At the RPBE on r2SCAN geometries level, the point defect Mg_Ta in tantalum diboride (P6/mmm, no. 191) (remark: not checked against measurements) shows a heat of solution of magnesium (references: bulk Mg and bulk Ta) of 0.43 eV.
At the PBEsol on r2SCAN geometries level, Mg on Hf's site in HfC (Fm-3m) (rich limits set by the pure elements or spontaneous vacancies, ignoring other compounds) (remark: not checked against measurements) shows a heat of solution of bulk magnesium at the Hf-rich limit of 3.95 eV and a heat of solution of bulk magnesium at the C-rich limit of 2.74 eV.